Simulation summary

crystal & method & interface energy [J/m²] \\
\hline
Ti3Pt/Ga2AsSb(110) interface & r2SCAN & 0.34 \\
Ti3Cu4/diamond(001) interface & r2SCAN & 2.83 \\
nickel disilicide/cadmium selenide (10-10) interface & r2SCAN & 0.99 \\
La4Rh3/Cd2SeTe(001) interface & r2SCAN & -1.50 \\